Calculated properties

- Ru₃Ti₄Zn (space group Pmmm, no. 47): r2SCAN Fermi-level DOS projected onto Ti 3d orbitals (per eV per Ti atom) 0.37, Fermi-level DOS projected onto Ru 4d orbitals (per eV per Ru atom) 0.13, Fermi-level DOS projected onto Zn 3d orbitals (per eV per Zn atom) 0.012